Computed values

Crystal & System & Functional & Remark & Result \\
\hline
free-standing wurtzite (P6_3mc) GaN(0001) slab with 6 cation layers & (2×2) surface cell of 35 Å², Cl⁻ added to the positive face and H⁺ to the negative face, 3 of each & r²SCAN+rVV10 & not checked against measurements & tensile (+) or compressive (−) surface stress along the cell's 6.37 Å axis 0.21 N/m; surface stress ⊥ 6.37 Å cell edge (+ tensile, − compressive) 0.51 N/m; surface shear stress magnitude along the 6.37 Å cell vector 0.26 N/m \\
Si(100) 2×1 with both atoms of every dimer bearing one H & etch step (*Si)2SiF2 + HF(g) → (*Si)SiF3 + *SiH (HF breaking the Si-Si back bond; once the site has reacted with 1 HF), A = 1.18 nm² per surface cell & rev-vdW-DF2//r²SCAN+rVV10 & not checked against measurements & energy of adsorption before the reaction step (negative if bound) -0.25 eV; reaction energy with the separated reactants as the zero of energy -1.11 eV \\
CH$_{3}$CCHC(CH$_{3}$)O on Co/Si-terminated CoSi(100) & - & rev-vdW-DF2 & this method missed its lab check & formation energy w.r.t. CH$_{4}$(g) + H$_{2}$O(g) + H$_{2}$(g) 3.99 eV \\
Hf-doped 180° (010) domain wall (Hf on the Zr site) in the polar orthorhombic Pca2_1 phase of Hf$_{0.5}$Zr$_{0.5}$O$_{2}$ & cation-ordered (planes alternating along c), tetragonal pattern and polar-layer alignment preserved, q = 0 defect at (0.5, 0, 0.5) referred to the nonpolar parent cell, 53 Å² of boundary per defect & r²SCAN+rVV10 & not checked against measurements & trapping energy of the defect at the domain wall, positive if attractive 0.001 eV; magnitude of ΔE between the domains on either side of the wall 0.000 eV \\
ligand-exchange equilibrium [Ga(H$_{2}$O)$_{6}$]³⁺ + HPO$_{4}$²⁻ ⇄ [Ga(H$_{2}$PO$_{4}$)(OH)(H$_{2}$O)$_{4}$]⁺ + H$_{2}$O in aqueous medium & ligand, in any protonation state: phosphate & DLPNO-CCSD(T)/CBS//B3LYP-D4 plus ωB97M-V/SMD solvation with no outer waters & the same calculation in ωB97M-V/SMD missed its lab check; the method's mean absolute error on like measurements is 9.5 log units & decadic logarithm of the complexation constant at 25 °C 26.5 \\
amorphous Si$_{3}$N$_{4}$ film surface with NH$_{2}$ and NH site densities of 4.3 and 4.3 nm⁻², respectively & reaction N-H* + Ru(EtCp)(dmpd) → N-Ru(EtCp)* + Hdmpd (Ru(EtCp)(dmpd) = (2,4-dimethylpentadienyl)(ethylcyclopentadienyl)ruthenium) at a full inhibitor layer of acetic acid (bound by AcOH + NH2* → C2H3O2* + NH3; 4.3 per nm²), less one molecule per cell,, surface cell area 1.16 nm², p = 10 Pa & transition-state theory on HSE06-D3(BJ)//r²SCAN+rVV10 & not checked against measurements; from a constrained structure, not a true saddle; its edge-sharing tetrahedra may be unusually reactive; one patch of a glass that a learned potential made; the slab has a lower form; with estimated vibrations & Arrhenius activation energy referenced to the adsorbed state at 250 °C 3.22 eV; base-10 logarithm of the unimolecular rate constant from the adsorbed state in s⁻¹ at 250 °C -16.7; log10 of the reverse rate constant in s⁻¹ at 250 °C 5.3; log10 of the reactive sticking coefficient at 250 °C -26.4 \\
SiH$_{3}$N(CH$_{3}$)$_{2}$···SiF$_{2}$ reactant complex on the gas-phase insertion pathway to CH$_{3}$N(CH$_{3}$)SiH$_{2}$SiHF$_{2}$ & spin multiplicity 1 & PBE0-D3(BJ)//ωB97X-D3(BJ) & not checked against measurements & enthalpy relative to the separated reactants at 298 K -73.9 kJ mol⁻¹ \\
SiH4 adsorbed on Ge(100)-(2×1), with one OH and one H on each dimer, and every OH on the same side of the row & coverage 0.78 per nm², intact & r²SCAN+rVV10 & - & Bader charge on the adsorbate (net, positive for electron loss) 0.00 e; vacuum level shift upon adsorption 0.03 eV \\